First-principles data

Within r²SCAN on HSE06 geometries, Cd on Ga's site next to Mn on Ga's site in wurtzite GaN (P63mc) (charge +1, spin 1, about Cs symmetry, nucleus: Cd with 4 N at 2.15 to 2.28 Å, part of the defect, 3.24 Å from the atom with the most spin) (remark: the isotropic part lacks core polarization) is found to have a Fermi contact coupling constant of ¹¹¹Cd of -23.3 MHz and a ¹¹¹Cd dipolar hyperfine constant A_dip (A∥ = A_iso + 2A_dip) of -1.90 MHz. Cadmium at the tin position in rutile stannic oxide (P42/mnm) (charge -1, spin 1/2, about C2h symmetry, nucleus: Cd with 6 O at 2.15 to 2.23 Å, part of the defect, 2.15 Å from the atom with the most spin) was studied in r²SCAN on HSE06 geometries (remark: the isotropic part lacks core polarization), where its Fermi contact coupling constant of ¹¹¹Cd equals 315 MHz and its ¹¹¹Cd dipolar hyperfine constant A_dip (A∥ = A_iso + 2A_dip) equals -64.9 MHz.